{"compound": "bare Cu(111) vs. methylated amorphous SiO2 standing in for SiOCH, σ(Si-CH3) = 2.8 nm⁻², σ(OH) = 1.4 nm⁻²", "system": "initial uptake of triethylaluminium after the inhibitor (dimethylamino)trimethylsilane (100 Pa; a layer with a one-molecule gap in each cell wherever it stays, which leaves SiOCH with none), precursor pressure at the surface 10 Pa", "method": "transition-state theory on rev-vdW-DF2//r2SCAN+rVV10 (no better than guessing on published processes)", "remark": "this method missed its lab check on sticking probabilities; first steps on ideal surfaces, not a film's selectivity; one patch of a glass that a learned potential made; the limits are for a further step that takes 1 s or no time; the slab may have a lower form; this approach missed its lab check on selectivity; uptake on Cu(111) may be too high", "lower limit of log10 of the uptake-rate ratio Cu(111)/SiOCH at 150 °C": -2.9, "lower limit of log10 of the uptake-rate ratio Cu(111)/SiOCH at 250 °C": -3.2, "lower limit of log10 of the uptake-rate ratio Cu(111)/SiOCH at 350 °C": -2.9, "maximum log10 ratio of uptake rates, Cu(111) over SiOCH, at 150 °C (upper bound)": 0.0, "maximum log10 ratio of uptake rates, Cu(111) over SiOCH, at 250 °C (upper bound)": 0.2, "maximum log10 ratio of uptake rates, Cu(111) over SiOCH, at 350 °C (upper bound)": 0.7}